ScFe$_{4}$As$_{2}$ [P4$_{2}$/mnm] by DFT-r2SCAN => calculated VBM–CBM gap 0.00 eV
Bi$_{2}$OSe$_{2}$ [P2$_{1}$/c] by DFT-HSE06 => calculated VBM–CBM gap 1.62 eV
Cr$_{2}$UO$_{6}$ [P-31m] by DFT-r2SCAN => calculated VBM–CBM gap 0.88 eV
Ar$_{2}$P$_{2}$S$_{5}$ [I-4] by r2SCAN+rVV10 => calculated VBM–CBM gap 2.93 eV
Hg$_{2}$O [P3$_{1}$21] by DFT-HSE06 => calculated VBM–CBM gap 0.69 eV
ScV2Ga4 [I4/mmm] by DFT-r2SCAN => calculated VBM–CBM gap 0.00 eV
Te2Cl [C2/m] by DFT-HSE06 => calculated VBM–CBM gap 1.14 eV
Ba$_{4}$SbI$_{5}$ [Cmmm] by DD-r2SCANH with spin-orbit coupling => calculated VBM–CBM gap 2.21 eV
BaMgAsF [P4/nmm] by DFT-HSE06 => calculated VBM–CBM gap 2.20 eV
La2O3-type U$_{2}$N$_{3}$ by DFT-r2SCAN => calculated VBM–CBM gap 0.00 eV
Cs$_{2}$AgBi [Cmcm] by HSEsol => calculated VBM–CBM gap 1.38 eV
LuMoO$_{4}$(OH) [C2/c] by DFT-r2SCAN => calculated VBM–CBM gap 3.90 eV
KSbSe$_{2}$ [C2/c] by DFT-HSE06 => calculated VBM–CBM gap 1.78 eV
K₂RbAs₇ [P-1] by r2SCAN+rVV10 => calculated VBM–CBM gap 1.69 eV
Li$_{2}$AuBr$_{3}$ [C222] by DFT-HSE06 => calculated VBM–CBM gap 3.16 eV
PbMgGe$_{2}$O$_{6}$ [P-3] by DFT-HSE06 => calculated VBM–CBM gap 4.29 eV
HgHfF$_{6}$ [P-6] by DFT-HSE06 => calculated VBM–CBM gap 5.75 eV
HoOCl [Pmmn] by DFT-HSE06 (remark: 4f levels left out) => calculated VBM–CBM gap 6.53 eV
K$_{2}$TeOF$_{4}$ [Cmcm] by DFT-HSE06 => calculated VBM–CBM gap 6.41 eV
BiScSe$_{3}$ [P2/m] by r2SCAN+rVV10 => calculated VBM–CBM gap 1.06 eV
BaTeF$_{6}$ [R-3m] by DFT-HSE06 => calculated VBM–CBM gap 5.15 eV
NiPdF$_{4}$ [Cmmm] by r2SCAN+U => calculated VBM–CBM gap 1.64 eV
Pb$_{2}$ZnWO$_{6}$ [Pmn2$_{1}$] by DFT-r2SCAN => calculated VBM–CBM gap 2.97 eV
Li$_{4}$CuZnO$_{4}$ [Pmm2] by DFT-r2SCAN => calculated VBM–CBM gap 1.06 eV